Formula; Symmetry; Method; Bulk elastic modulus [GPa]
Ni5Co4Cu3; Pmm2; PET-OMat-S (machine-learned potential); 185
AgCo2Ti2; P4/mbm; PBEsol; 173